Simulation summary

Q: What does LAK on r2SCAN geometries give for an O atom (bonded to 1 Ga and 2 Zn at 1.80 to 1.96 Å) in amorphous InGaZnO4 of low density (4.75 g/cm³) (defect-free, quenched sample 2) (remark: such values missed their lab check; a learned potential made the glass)?
A: The ¹⁷O quadrupole coupling C_Q (eQV_zz/h) is 4.14 MHz.

Task: estimate the DFT (PBEsol) result for B-steps, running along a close-packed direction with triangular microfacets, on the (111) surface of Ir (Fm3̄m) (unreconstructed, one layer high, from the vicinal (775) surface with terraces 14.9 Å wide) (remark: the same calculation in r2SCAN+rVV10 missed its lab check).
Answer: step formation energy E_step per unit cell along the step 646 meV and step energy per unit length 238.3 meV/Å